gaseous AsCl2(SH) (name: dichloro(sulfanyl)arsine) was studied in ωB97X-D3(BJ), where its shortest As-Cl distance (center to ligand) equals 2.161 Å, its longest As-Cl distance (center to ligand) equals 2.173 Å, its As-S distance equals 2.212 Å, its Cl-As-Cl angle equals 98 degrees, its smallest Cl-As-S angle equals 95 degrees and its largest Cl-As-S angle equals 101 degrees.